First-principles data

When Ga at the fcc Ag Σ9 (221)[1-10] symmetric tilt GB (substituting for Ag 1.8 Å from the boundary plane, one solute atom per 0.76 nm²) is calculated with r2SCAN (remark: this method missed its lab check), the ΔE<sub>seg</sub> (bulk Ag substitutional reference, negative = exothermic segregation) is -0.03 eV.